Simulation summary

| compound | space group | method | result |
|---|---|---|---|
| tetragonal Ag₂GaInTe₄ | I4̄, no. 82 | r2SCAN and r2SCAN+rVV10 | static dielectric constant 12 |
| monoclinic Bi₃LaO₁₂Ti₃ | Pc, no. 7 | r2SCAN | elastic constant (C44) 61.1 GPa; elastic constant (C55) 62.0 GPa; elastic constant (C66) 68.1 GPa; elastic constant (C15) -8.9 GPa; elastic constant (C25) 5.8 GPa; elastic constant (C35) -4.0 GPa |